Simulation summary

orthorhombic Ga$_{2}$AlN$_{3}$ (space group #36)
functional: r2SCAN+rVV10
formation enthalpy: -1.03 eV atom⁻¹

orthorhombic Ba$_{2}$NiO$_{3}$ (space group #71)
functional: DFT-r2SCAN
formation enthalpy: -2.25 eV atom⁻¹